SnZr2PbSe2S4 (Pmn2_1) by r²SCAN+rVV10 → formation energy from the elements -1.29 eV/atom
PaAgCs2Te4 (Fddd) by r2SCAN → formation energy from the elements -0.91 eV/atom
Zn4Mg15O19 (C2/m) by HSE06 → calculated electronic band gap 4.94 eV
CsPd14AgBS2 (P3), (0001) surface by RPBE → ΔE_H (RPBE) -0.02 eV
Au3CuLu3CaSi4 (P6_3/mmc), neutral Cu monovacancy (VCu) by r2SCAN → change in net magnetic moment per vacancy 0.00 Bohr magnetons
TiScCN (P4/mmm), (001) facet by r2SCAN (remark: on the ScN side of (001), N next to Sc, H to N and Sc) → r²SCAN barrier height E_b for dissociative chemisorption of gaseous NH3 0.12 eV, DFT-r2SCAN reaction barrier for NH3 dissociation from the adsorbed molecular precursor 0.64 eV, transition-state energy E_TS for dissociative adsorption of NH3 (r²SCAN) 0.12 eV
IrOs3Er2 (P6_3/mmc) by RPBE → RPBE adsorption energy difference E_ads(N) − E_ads(O) 0.34 eV
Pd6ErNaO8 (Pm-3) by r²SCAN, Reuss's bound at 300 K → r2SCAN Reuss-averaged bulk modulus at 300 K 173.3 GPa
Ga2Al4O10 (Pnnm), (100) facet by r²SCAN+rVV10 → semilocal electron affinity χ = E_vac − E_C 4.22 eV, ionisation energy I at the semilocal level 8.48 eV
TaSr2Na3O6 (Fddd) by HSE06 → calculated electronic band gap 5.44 eV
AlZn2AgTe4 (I-4) by HSE06+D3 → calculated E_g (direct) 2.04 eV, bandgap calculated with spin–orbit coupling (SOC) 1.77 eV, crystal density 5.68 g/cm3, signed distance to the hull of all other phases (positive above) 13 meV atom⁻¹
PdBaGe (P2_13), (520) facet by r2SCAN → specific surface energy 0.87 J/m2
Cs2MgSiS4 (Fddd) by HSE06 → calculated electronic band gap 4.36 eV
CuAc3SiSe7 (P6_3) by an optimally tuned hybrid (PBE-based, with a spin-orbit correction) → calculated energy difference ΔE_g between the smallest direct and fundamental band gaps using the optimally tuned (OT) hybrid 0.23 eV
GaNi3TbB (P6/mmm) by revTPSS (remark: 4f levels left out) → calculated electronic band gap 0.00 eV
Ir2MgBa3 (Cmcm) by r²SCAN+rVV10 → formation energy from the elements -0.08 eV/atom
sodium peroxide (P-62m) by r2SCAN → crystal density 2.67 g/cm3, signed distance to the hull of all other phases (positive above) -72 meV atom⁻¹, cohesive energy (E_coh) 3.16 eV/atom [experiment: density 2.61 g/cm³]
Sc2K3H9 (P6_3/m) by r2SCAN → calculated E_g (direct) 3.39 eV
SnSbF7 (P-1) by r2SCAN → formation energy from the elements -2.49 eV/atom
V6CN (C2) by r2SCAN → cell volume per atom 11.4 Å³ per atom
ScAu2In (P4/mmm) by r2SCAN → crystal density 11.64 g/cm3, signed distance to the hull of all other phases (positive above) 85 meV atom⁻¹, cohesive energy (E_coh) 3.94 eV/atom, density of states at the Fermi level 0.38 per eV per atom
rubidium metaborate (R-3c) by r2SCAN → bulk modulus 32 GPa
TlAgF2 (R-3m) by a fit to the RPA's screening (on r²SCAN's bands) → range-separation parameter of the model dielectric function 1.32 Å⁻¹
RhNa4H5 (I4/m), (110) facet by r²SCAN+rVV10 (remark: perhaps lowered by a distortion) → specific surface energy 0.33 J/m2